Computed values

At the PBEsol + dilute-defect thermodynamics level, Re on the Al site (ReAl) in Al<sub>6</sub>Re (space group Cmcm, orthorhombic) (site of multiplicity 8 and symmetry ..m) (remark: not checked against measurements) shows an effective (Arrhenius) formation energy at 300 °C (stoichiometric crystal) of 2.89 eV, an effective (Arrhenius) formation energy at 300 °C (0.2 at.% excess Al) of 4.16 eV and an effective (Arrhenius) formation energy at 300 °C (0.2 at.% excess Re) of 1.08 eV.